Computed values

[DFT (r2SCAN)] an extra Al atom in amorphous As2Se3, mean over cells' lowest sites (remark: not checked against measurements; a learned potential made the glass; the guest binds to a flaw of the glass in some cells; a charge between them is left out, as it didn't stay on the guest): transition level ε(3+/+) measured from the VBM = 0.02 eV
[transition-state theory on HSE06-D3(BJ)//r²SCAN+rVV10] non-crystalline SiO2 bearing 4.1 surface OH groups per nm², reaction O-H* + O-Ti(OEt)3* → (O)2Ti(OEt)2* + EtOH (later ligand exchange; following O-H* + Ti(OEt)4 → O-Ti(OEt)3* + EtOH; the grafted Ti is bonded to one O of the surface), 1.45 nm² supercell (remark: r2SCAN+rVV10 missed its lab check on barriers; may be largely strain; one patch of a glass that a learned potential made; the products lie above the transition state): decadic logarithm of the unimolecular rate constant in s⁻¹ for barrier crossing at 100 °C = 2.5, decadic logarithm of the unimolecular rate constant in s⁻¹ for barrier crossing at 200 °C = 4.5, decadic logarithm of the unimolecular rate constant in s⁻¹ for barrier crossing at 300 °C = 5.9, decadic logarithm of the unimolecular rate constant in s⁻¹ for barrier crossing at 400 °C = 6.8
[DFT (r2SCAN)] BAs (F-43m), Si on B's site at the As core of the 30° Shockley partial, Burgers vector 1/6⟨112⟩, line along ⟨110⟩, glide plane (111), core structure: glide set, with its core atoms paired along the line, one defect per 13.5 Å of line: shortest interatomic distance from Si in the bulk crystal (charge state +1) = 2.28 Å, net charge on the silicon atom from Löwdin population analysis, for the bulk defect with total charge +1 = 0.28 e
[HISS + transition-state theory with r²SCAN prefactors] O vacancy in amorphous In–Ga–Zn–O with a cation ratio In:Ga:Zn of 2:1:3, realization no. 6 of the 162-atom cell (remark: a learned potential made the glass; not checked against measurements): log10 of the diffusion pre-exponential factor D_0 in cm²/s, charge state +2, 100 to 400 °C = -1.4
[r²SCAN+rVV10] adsorption system of BF3 on hydroxylated HfO2(001) (monoclinic phase), 7.6 bridging OH nm^-2, molecularly adsorbed at 0.95 per nm²: Q_Bader(adsorbate), net = -0.03 e, vacuum level shift ΔE_vac due to adsorption = 0.59 eV
[r²SCAN-D4/SMD//B3LYP-D4] the aqueous oxidation of the Si-Si bond of Si(SiH3)2F-SiH3 (a cluster model of silicon) by H2O2 with HCl, 3 further explicit waters, etchant at 1 mol/L, its parts already together, one-step oxidation (remark: this method missed its lab check): Gibbs free energy of the reactant complex relative to the separated reactants at 25 °C = 21.4 kJ/mol, ΔG‡ (separated-reactant reference), 2 Si-O bonds form while Si-Si and O-O break and 2 H transfer, 25 °C = 70.0 kJ/mol, ΔG(separated reactants → product complex) at 25 °C = -490.1 kJ/mol
[LAK ΔSCF on r²SCAN geometries] amorphous In-Ga oxide (In:Ga = 1:1), In atom (neighbours O at 2.05, 2.06, 2.08, 2.21 and 2.35 Å; nearest metal In at 3.01 Å; 2.61 Å from the defect) at interstitial H (charge +1; as a hydroxyl; nearest metals In at 2.6 Å, In at 2.6 Å, In at 3.0 Å, In at 3.4 Å and In at 3.4 Å) (remark: not checked against measurements; a learned potential made the glass; without the cell's charged background, about 0.2 eV higher per unit of positive charge): E_B(In 3d) − ⟨E_B(In 3d, defect-free film)⟩ = -0.02 eV
[ωB97M-V/SMD//B3LYP-D4 with no outer waters] aqueous complexation reaction [WO2(C2HO4)(C2O4)(OH)]²⁻ + C2H2O4 = [WO(C2O4)3]²⁻ + 2 H2O, ligand, in any protonation state: oxalate (remark: not checked against measurements, and ωB97M-V/SMD's mean absolute error on binding constants is 9.3 log units): log10 equilibrium constant (25 °C) = 1.6, Δ_rG⦵(25 °C) = -8.9 kJ/mol